Simulation summary

clean β-Ga2O3(010) surface, surface Ga atom (bonded to 3 O, and to O of the adsorbate; level with the adsorbate-free surface's top heavy atom) beside the adsorbed product of the step H2O → OH* + H* (H2O dissociates at a bond to H), areal coverage of 0.73 per square nanometer by HSE06 ΔSCF on r²SCAN+rVV10 geometries (remark: its lab check passed, but had no case like this; the surface is metastable, as it has a lower form; the product may have lower forms) => Ga 2p3/2 chemical shift referenced to the substrate's own Ga 2p3/2 line 0.19 eV
bare GaAs(110), surface Ga atom (bonded to 3 As, and to F of the adsorbate; 0.2 Å below the adsorbate-free surface's top heavy atom) beside reacted F2 (split into F (on As) and F (on Ga)), coverage 0.74 per nm² by r²SCAN ΔSCF on r²SCAN+rVV10 geometries (remark: its lab check passed, but had no case like this; other products may be lower) => Ga 2p3/2 chemical shift referenced to the substrate's own Ga 2p3/2 line -0.04 eV, Ga 2p3/2 initial-state shift vs. the substrate line -0.60 eV, final-state term of ΔEB(Ga 2p3/2) relative to the substrate peak 0.56 eV
bare GaN(10-10), surface Ga atom (bonded to 4 N, and to Al of the adsorbate; 1.2 Å below the adsorbate-free surface's top heavy atom) beside intact adsorbed AlCl3, coverage 1.01 per nm² by HSE06 ΔSCF on r²SCAN+rVV10 geometries (remark: its lab check passed, but had no case like this; at best metastable, as a reacted form is lower) => Ga 2p3/2 chemical shift referenced to the substrate's own Ga 2p3/2 line 0.22 eV